Computed values

Li2ZnSiSe4 (Pmn21, No. 31) by HSE → theoretical band gap 3.02 eV
Co2Ni5Ga4Sb4 (R-3m) by r²SCAN+rVV10 → shear modulus 68 GPa, Young's modulus 177 GPa
Sc3Ta2S10 (P-1) by r²SCAN+D4 → bulk modulus 36 GPa
CuZn2GaTe4 (I-4, No. 82) by HSE06 with spin-orbit coupling → theoretical band gap 1.21 eV
KCaReO5 (P4/nmm, No. 129) by r²SCAN → volume 18.1 Å³ per atom
CaTe (calcium telluride) (P63/mmc, No. 194), (10-11)-oriented surface by r²SCAN → surface energy 0.59 J/m²
NaSiTe2 (P-421c, No. 114) by r²SCAN+rVV10 → volume 33.2 Å³ per atom
Ac2Ni2Ga (Immm, No. 71) by r²SCAN → magnetic moment 0.00 μB per atom
EuMg3(BF4)8 (P1) by r²SCAN+rVV10 → formation energy -3.33 eV per atom
(010)-oriented TaTeI3 surface (C2/c, No. 15) by r²SCAN → ionization energy 5.20 eV
KPb7Mo8O32 (I-4, No. 82) by r²SCAN → density 6.46 g/cm³, energy above competing phases 17 meV/atom, cohesive energy 5.23 eV/atom, states at Fermi level 0.18 per eV per atom
Na2AuAs (Cmcm, No. 63) by r²SCAN+rVV10 → shear modulus 19 GPa, Young's modulus 49 GPa